DFT results

| Compound | Symmetry | System | Theory | Remark | E_form [eV] |
|---|---|---|---|---|---|
| hexagonal LaH3O3 | P63/m | neutral H interstitial, 28-atom cell, from the pure elements | WC | doubtful: it includes the strain energy of another functional's geometry | 1.5 |
| monoclinic AgHgPS4 | Pc | neutral P antisite on the Hg site, 28-atom cell, from the pure elements | HSE06 | doubtful: it includes the strain energy of another functional's geometry | 2.3 |
| Ti2TaMoS8 | Imm2 | neutral S vacancy (site 1 of 4), 24-atom cell, from the pure elements | HSE06+D3(BJ) | doubtful: it includes the strain energy of another functional's geometry | 3.7 |
| rhombohedral CoHf2V3 | R-3m | neutral N in an interstitial position, 24-atom cell, from the pure elements | BEEF-vdW | doubtful: it includes the strain energy of another functional's geometry | -0.7 |
| monoclinic Mo2S5Te3W2 | Pm | neutral W antisite on the Mo site (next to 4 S and 2 Te), 24-atom cell, from the pure elements | HSE06 | doubtful: it includes the strain energy of another functional's geometry | 0.3 |
| half-Heusler GeIrNb | - | neutral Ge monovacancy, 48-atom cell, from the pure elements | SevenNet-0 (machine-learned potential) | - | 2.8 |
| Ga3Al5As7Sb | Cm | neutral Al-on-As antisite (site 6 of 7), 32-atom cell, from the pure elements | r2SCAN+D3(BJ) | doubtful: it includes the strain energy of another functional's geometry | 4.0 |
| trigonal AlCoFe | P3m1 | neutral Al antisite on the Co site (14-fold site), 36-atom cell, from the pure elements | HSE06 | doubtful: it includes the strain energy of another functional's geometry | -0.3 |
| trigonal BiIr2O6 | P-31m | neutral Bi antisite on the Ir site, 27-atom cell, from the pure elements | PET-OMat-S (machine-learned potential) | not the ground state | -0.7 |
| MgAu2ZnAl | P3m1 | neutral Al-on-Mg antisite, 30-atom cell, from the pure elements | r2SCAN | - | 0.5 |
| Hf4C3Sb | P63/mmc | neutral C vacancy (site 1 of 2), 48-atom cell, from the pure elements | PET-OMAD-S (machine-learned potential) | - | 1.9 |
| tetragonal Ca2Ni4P3Zn | P-4m2 | neutral Ni monovacancy (site 2 of 3), 30-atom cell, from the pure elements | OFR2 | doubtful: it includes the strain energy of another functional's geometry | 1.0 |